First-principles data

crystal & system & functional & remark & result \\
\hline
TS1 (aqueous Si–O cleavage by H2PO4⁻, Si(OSiH3)2(OH)-OSiH3 cluster model of SiO2) & 3 further explicit waters, etchant at 1 mol/L, associative path; at this point: Si-O forms & B3LYP-D4/C-PCM & - & internuclear distance of the scissile Si–O bond to the leaving group 1.645 Å; magnitude of the unstable-mode frequency 86 cm⁻¹; internuclear distance of the nascent Si–O bond 2.172 Å; bond angle between the attacking and departing groups 81 degrees \\
Cl* on N-precovered, Si-terminated tetragonal MoSi2(112) (9.7 N/nm²) & 1.24 nm² surface supercell & rev-vdW-DF2 & the surface itself rearranges; the layer has a lower arrangement that the search missed; may include a further rebuilding of the surface & total net Bader charge summed over the adsorbate atoms -0.75 e; change in surface work function after adsorption 0.29 eV; ω_max of the adsorbate (harmonic) 355 cm⁻¹ \\